DFT results

[PBE+D3(BJ)] Ge3Si3P4As2 (Cm): hole mass (harmonic mean over directions) = 0.315 m_e
[DFT (PBEsol)] MgZn4S3O2 (Imm2): hole mass (harmonic mean over directions) = 0.454 m_e, shear modulus (Hill average) = 33.87 GPa, Young's modulus (Hill average) = 90.54 GPa, highest zone-centre vibration of the computed cell = 528.4 cm⁻¹, energy of mixing from MgZn4O5 and MgZn4S5 in the Imm2 structure = 56.62 meV/atom, Poisson's ratio (Hill average) = 0.336
[optB88-vdW] Cd3ZnS3Se (Cm): hole mass (harmonic mean over directions) = 0.281 m_e, energy of mixing from Zn4S3Se and Cd4S3Se in the Cm structure = 14.29 meV/atom
[DFT (LDA)] BiSnSbTe4 (R3m), sheet, 1 layer thick: hole mass (harmonic mean over directions) = 0.169 m_e
[MS2] AlIn2As2Sb (P3m1): hole mass (harmonic mean over directions) = 0.078 m_e
[RPBE+U] Cr2ICl2Br3, sheet (remark: doubtful): hole mass (harmonic mean over directions) = 1.817 m_e
[DFT (PBEsol)] ZrHfS2Se2 (C2) (remark: doubtful): hole mass (harmonic mean over directions) = 1.668 m_e
[DFT (PBEsol)] Ba4Ge2Se4TeS3 (Pm) (remark: doubtful): hole mass (harmonic mean over directions) = 0.384 m_e